Computed values

A (111) slab of cubic MgZrPt2 (Fm-3m, #225) (half a layer of Mg termination above Pt) was studied in r²SCAN, where its displacement of surface magnesium atoms away from the middle of the slab equals -0.12 angstrom. Within r²SCAN, a (110) slab of cubic Zr3Zn (Pm-3n, #223) (half a layer of Zn termination above Zr) is found to have a displacement of surface zinc atoms away from the middle of the slab of -0.31 angstrom. The (0001) surface of Ba3Sc4O9 (R-3m) (ending in Sc over 3 O) was studied in r²SCAN, where its displacement of surface scandium atoms away from the middle of the slab equals -0.39 angstrom. Within r²SCAN, a (10-11) slab of trigonal Ca10(PO4)6Te (P-3, #147) (O (out of CaO2) termination above Ca (out of CaO), O (out of CaO), O, PO, CaO (out of CaO2) and PO2) is found to have a displacement of surface oxygen atoms away from the middle of the slab of -0.34 angstrom. A (101) slab of tetragonal PrSbTe (P4/nmm, #129) (Te termination above Sb) was studied in r2SCAN+rVV10, where its displacement of surface tellurium atoms away from the middle of the slab equals 0.12 angstrom. Within r²SCAN, a (101) slab of tetragonal AgCu2SbSe4 (I-42m, #121) (half a layer of Ag termination above Se) is found to have a displacement of surface silver atoms away from the middle of the slab of -1.14 angstrom. A (100) slab of orthorhombic ordered Sr0.5Ca0.5PdSn2 (Amm2, #38) (half a layer of SrPd termination above Sn) was studied in r²SCAN, where its displacement of surface strontium atoms away from the middle of the slab equals -0.13 angstrom and its displacement of surface palladium atoms away from the middle of the slab equals -0.77 angstrom. Within r²SCAN, the (100) surface of Mg2ZnIn (P4/mmm) (ending in half a plane of ZnIn over 2 Mg) is found to have a displacement of surface zinc atoms away from the middle of the slab of -0.26 angstrom and a displacement of surface indium atoms away from the middle of the slab of 0.01 angstrom. Within r²SCAN, a (100) slab of monoclinic Cu2IrO5 (C2/c, #15) (O termination above Cu) is found to have a displacement of surface oxygen atoms away from the middle of the slab of -0.13 angstrom. Within r²SCAN, the (114) surface of Mg3Pd4Ga (I4/mmm) (ending in Mg3Pd4Ga over Mg3Pd4Ga) is found to have a displacement of surface palladium atoms away from the middle of the slab of -0.17 angstrom and a displacement of surface gallium atoms away from the middle of the slab of -0.05 angstrom. Within r2SCAN+U, a (121) slab of orthorhombic VO (Pmmn, #59) (VO termination above VO) is found to have a displacement of surface vanadium atoms away from the middle of the slab of -0.14 angstrom and a displacement of surface oxygen atoms away from the middle of the slab of -0.10 angstrom. Within r²SCAN, the (111) surface of PrAsSe (P4/nmm) (ending in Pr over Se) is found to have a displacement of surface praseodymium atoms away from the middle of the slab of -0.22 angstrom.